DFT results

mBEEF gives Ta$_{3}$Os (Pm$\bar{3}$n) (-1.5% [110] uniaxial strain) a density of states within about 0.2 eV of the Fermi level of 0.558 states/eV per atom, an energy relative to the unstrained cell of 3.163 meV/atom and a uniaxial stress, positive in tension of -4.058 GPa.

HSE gives W$_{2}$Co$_{3}$PtNi$_{2}$ (Pmm2) a density of states within about 0.2 eV of the Fermi level of 0.440 states/eV per atom.

DFT-LDA gives SnSb$_{3}$ (I4/mmm) (remark: doubtful) a mean Fermi velocity of 8.722 10⁵ m/s.

r²SCAN+D3(BJ) gives In$_{7}$GaSe$_{4}$S$_{4}$ (P3m1) ((0001) plane strained biaxially by -1.5%) a lattice constant a of 3.848 Å, a lattice constant c of 33.42 Å, a density of 5.104 g/cm³, a mean distance to the nearest neighbour of 2.548 Å, a shortest distance from Ga to its first shell of neighbours of 2.417 Å and a longest distance from Ga to its first shell of neighbours of 2.615 Å.